Ba2ScPd3Sb4 (P-4m2) by r²SCAN+rVV10 -> ρ × λ (worst axis) 107 ×10⁻¹⁶ Ω m²
monoclinic Mg2In2Sn (C2/c) by DFT-r2SCAN -> ρ × λ (worst axis) 13.7 ×10⁻¹⁶ Ω m²
tetragonal SrScGa (P4/nmm) by DFT-r2SCAN -> ρ × λ (worst axis) 700 ×10⁻¹⁶ Ω m²
orthorhombic PdInGa (Pnma) by DFT-r2SCAN -> ρ × λ (worst axis) 20.5 ×10⁻¹⁶ Ω m²
Ti4VN5 (C2/m) by DFT-r2SCAN -> ρ × λ (worst axis) 22.4 ×10⁻¹⁶ Ω m²
orthorhombic Nd3Ni2Sn7 (Cmmm) by DFT-r2SCAN -> ρ × λ (worst axis) 39.6 ×10⁻¹⁶ Ω m²
tetragonal Ca2Ni4Ge3P (P-4m2) by DFT-r2SCAN -> ρ × λ (worst axis) 56.2 ×10⁻¹⁶ Ω m²
monoclinic Rb3Sc2HfTe6 (C2/m) by r²SCAN+rVV10 -> ρ × λ (worst axis) 171 ×10⁻¹⁶ Ω m²
tetragonal ScMg3Zn4 (I4/mmm) by DFT-r2SCAN -> ρ × λ (worst axis) 12.8 ×10⁻¹⁶ Ω m²
orthorhombic Cu2PS3 (Imm2) by DFT-r2SCAN -> ρ × λ (worst axis) 268 ×10⁻¹⁶ Ω m²
orthorhombic Mg3Pd2Ga9 (Immm) by DFT-r2SCAN -> ρ × λ (worst axis) 21.2 ×10⁻¹⁶ Ω m²
TiNb4Zn (P4/mmm) by DFT-r2SCAN -> ρ × λ (worst axis) 15.5 ×10⁻¹⁶ Ω m²
orthorhombic Ti2NbPt3 (Imma) by DFT-r2SCAN -> ρ × λ (worst axis) 14.2 ×10⁻¹⁶ Ω m², current spin polarization 8 %
Mg2RhPt5 (Pbam) by DFT-r2SCAN -> ρ × λ (worst axis) 8.27 ×10⁻¹⁶ Ω m²
orthorhombic Fe4CoIr5 (Pmmm) by DFT-r2SCAN -> ρ × λ (worst axis) 18.8 ×10⁻¹⁶ Ω m²
orthorhombic Y4IrSe2S (Imma) by DFT-r2SCAN -> ρ × λ (worst axis) 24.8 ×10⁻¹⁶ Ω m²
hexagonal Ca3NiAl3Sn2 (P-62m) by DFT-r2SCAN -> ρ × λ (worst axis) 30.4 ×10⁻¹⁶ Ω m²
monoclinic Sr3GaSn3 (C2/m) by DFT-r2SCAN -> ρ × λ (worst axis) 118 ×10⁻¹⁶ Ω m²
orthorhombic SrRhCu2 (Pmmn) by DFT-r2SCAN -> ρ × λ (worst axis) 65.0 ×10⁻¹⁶ Ω m²
orthorhombic PtAuZn (Amm2) by DFT-r2SCAN -> ρ × λ (worst axis) 22.8 ×10⁻¹⁶ Ω m²
Zr4Bi2Sb (I-42d) by DFT-r2SCAN -> ρ × λ (worst axis) 33.6 ×10⁻¹⁶ Ω m²
hexagonal Hf2NbZn6 (P6/mmm) by DFT-r2SCAN -> ρ × λ (worst axis) 19.5 ×10⁻¹⁶ Ω m²
orthorhombic Ce3Pb5Sn2 (Cmmm) by DFT-r2SCAN -> ρ × λ (worst axis) 30.8 ×10⁻¹⁶ Ω m², current spin polarization -3 %
monoclinic Ca3PdAg (P2_1/c) by DFT-r2SCAN -> ρ × λ (worst axis) 32.8 ×10⁻¹⁶ Ω m²